Computed values

formula, system, theory, remark, result
a-In-Zn-O (In:Zn = 1:3) containing an H_i defect, "sample #1 (153 atoms), Fermi level at the CBM, relative to ½H₂", r2SCAN meta-GGA, "a learned potential made the glass; the activation energy is too high, to judge by measurements", "formation plus migration energy for long-range diffusion, from the lowest-energy site, charge state +1 -0.16 eV"
cleavage of the free Ag(PH₃) cation into Ag⁺ and a neutral PH₃ fragment, -, ωB97M-V//ωB97X-D3(BJ), not checked against measurements, dissociation energy at 0 K 1.77 eV